h-boron nitride [P6₃/mmc, No. 194], C_N-B_N associate, using measured cell parameters, net charge +1
functional: r²SCAN
remark: such values missed their lab check, which had only other elements
initial-state B 1s core-level binding energy shift relative to the pristine crystal for an atom 0.8 Å from the defect center: 0.78 eV
initial-state B 1s core-level binding energy shift relative to the pristine crystal for an atom 1.3 Å from the defect center: 1.33 eV
initial-state B 1s core-level binding energy shift relative to the pristine crystal for an atom 1.9 Å from the defect center: 1.00 eV
initial-state B 1s core-level binding energy shift relative to the pristine crystal for an atom 2.0 Å from the defect center: 0.08 eV
initial-state B 1s core-level binding energy shift relative to the pristine crystal for an atom 2.5 Å from the defect center: 2.10 eV
initial-state B 1s core-level binding energy shift relative to the pristine crystal for an atom 2.6 Å from the defect center: 2.14 eV